Simulation summary

We ran PBE0-D3(BJ)//ωB97X-D3(BJ) on the gas-phase electron-impact dissociative ionization SCl + e⁻ → S⁺ + Cl + 2e⁻ (remark: not checked against measurements) and found that its thermochemical threshold energy at 0 K is 13.44 eV.
We ran PBE0-D3(BJ)//ωB97X-D3(BJ) on the gas-phase electron-impact dissociative ionization e + Zn(SiH3)2 → Zn(SiH3)⁺ + SiH3 + 2e (remark: not checked against measurements) and found that its thermochemical threshold energy at 0 K is 9.65 eV.
We ran r2SCAN-D4//ωB97X-D3(BJ) on the formation of the NH3⁺/SnCl2⁻ ion pair in electron collisions with free SnCl2(NH3) molecules (remark: not checked against measurements) and found that its thermochemical threshold energy at 0 K is 9.21 eV.
We ran r2SCAN-D4//ωB97X-D3(BJ) on the gas-phase dissociative ionization e⁻ + GeMe3(O2CH) → GeMe3⁺ + O2CH + 2 e⁻ (remark: not checked against measurements) and found that its thermochemical threshold energy at 0 K is 10.57 eV.
We ran B2GP-PLYP-D3(BJ)//ωB97X-D3(BJ) on the gas-phase dissociative ionization e⁻ + Sn(NEtMe)4 → Sn(NEtMe)3 + NEtMe⁺ (rearranged) + 2 e⁻ (remark: not checked against measurements) and found that its thermochemical threshold energy at 0 K is 7.60 eV.
When the gas-phase electron-impact dissociative ionization e + SiH3(NCO) → SiH3⁺ + NCO + 2e is calculated with PBE0-D3(BJ)//ωB97X-D3(BJ) (remark: not checked against measurements), the thermochemical threshold energy at 0 K is 13.07 eV.
We ran ωB97M-V//ωB97X-D3(BJ) on the dissociative attachment process e + MnOCl2 → Cl⁻ + MnOCl in the gas phase (remark: not checked against measurements; spin-contaminated) and found that its thermochemical threshold energy at 0 K is -0.89 eV.
We ran ωB97M-V//ωB97X-D3(BJ) on the gas-phase ion-pair formation e⁻ + thiophene → C4H3S⁺ (SMILES [c]1ccsc1) + H⁻ + e⁻ (remark: not checked against measurements; a ground state's spin is unsure) and found that its thermochemical threshold energy at 0 K is 12.76 eV.
We ran ωB97M-V//ωB97X-D3(BJ) on dissociative ionization of gas-phase CFI3 by electron impact to give CFI2⁺ + I + 2e⁻ and found that its thermochemical threshold energy at 0 K is 9.43 eV.
When the polar dissociation of an isolated SnFCl3 molecule to SnFCl2⁺ and Cl⁻ by electron impact is calculated with ωB97M-V//ωB97X-D3(BJ) (remark: not checked against measurements), the thermochemical threshold energy at 0 K is 9.03 eV.
When the gas-phase dissociative ionization e⁻ + Zn(OSiMe3)2 → Zn(OSiMe3)⁺ (rearranged) + OSiMe3 + 2 e⁻ is calculated with PBE0-D3(BJ)//ωB97X-D3(BJ) (remark: not checked against measurements), the thermochemical threshold energy at 0 K is 10.36 eV.
We ran ωB97M-V//ωB97X-D3(BJ) on the gas-phase reaction e + LuH2 → LuH + H⁺ + 2e (remark: not checked against measurements) and found that its thermochemical threshold energy at 0 K is 15.67 eV.
When the gas-phase dissociative electron attachment e⁻ + InH2(OiPr) → InH2⁻ + OiPr is calculated with ωB97M-V//ωB97X-D3(BJ) (remark: not checked against measurements), the thermochemical threshold energy at 0 K is 2.02 eV.
When the gas-phase ion-pair formation e⁻ + RuCpMe → RuMe⁺ + Cp⁻ + e⁻ is calculated with CCSD(T)//ωB97X-D3(BJ) (remark: not checked against measurements; some of this molecule's thresholds have a large triples correction; a ground state's spin is unsure), the thermochemical threshold energy at 0 K is 9.85 eV.
When the gas-phase reaction e + InFBr2 → InBr2 + F⁺ + 2e is calculated with B2GP-PLYP-D3(BJ)//ωB97X-D3(BJ) (remark: not checked against measurements), the thermochemical threshold energy at 0 K is 21.75 eV.
When the gas-phase dissociative ionization e⁻ + HfCp2(OMe)2 → HfCp2(OMe)⁺ + OCH3 + 2 e⁻ is calculated with B2GP-PLYP-D3(BJ)//ωB97X-D3(BJ) (remark: not checked against measurements), the thermochemical threshold energy at 0 K is 9.77 eV.
We ran ωB97M-V//ωB97X-D3(BJ) on the polar dissociation of an isolated SbFCl molecule to SbCl⁺ and F⁻ by electron impact (remark: not checked against measurements) and found that its thermochemical threshold energy at 0 K is 9.37 eV.
When the gas-phase dissociative ionization e⁻ + SiMe(SH) → SiMe + SH⁺ + 2 e⁻ is calculated with r2SCAN-D4//ωB97X-D3(BJ) (remark: not checked against measurements), the thermochemical threshold energy at 0 K is 14.12 eV.
When the gas-phase dissociative electron attachment e⁻ + AlPhCl2 → AlPhCl + Cl⁻ is calculated with PBE0-D3(BJ)//ωB97X-D3(BJ) (remark: not checked against measurements), the thermochemical threshold energy at 0 K is 1.48 eV.
When the gas-phase dissociative electron attachment e⁻ + AlCl(OtBu) → AlCl⁻ + OtBu is calculated with CCSD(T)//ωB97X-D3(BJ) (remark: not checked against measurements), the thermochemical threshold energy at 0 K is 2.82 eV.
When the gas-phase reaction e + MoCl5(NH2) → MoCl4(NH2) + Cl⁺ + 2e is calculated with ωB97M-V//ωB97X-D3(BJ) (remark: not checked against measurements), the thermochemical threshold energy at 0 K is 13.86 eV.
When the gas-phase dissociative electron attachment e⁻ + 2-C4F6 → CF3CC + CF3⁻ (parent molecule: hexafluoro-2-butyne) is calculated with ωB97M-V//ωB97X-D3(BJ) (remark: not checked against measurements), the thermochemical threshold energy at 0 K is 3.67 eV.
We ran ωB97M-V//ωB97X-D3(BJ) on the gas-phase dissociative electron attachment e⁻ + HfF(NH3) → HfF⁻ + NH3 (remark: not checked against measurements) and found that its thermochemical threshold energy at 0 K is 0.86 eV.
When the gas-phase dissociative ionization e⁻ + SbH2(vinyl) → SbH2 + C2H3⁺ + 2 e⁻ is calculated with PBE0-D3(BJ)//ωB97X-D3(BJ) (remark: not checked against measurements), the thermochemical threshold energy at 0 K is 11.38 eV.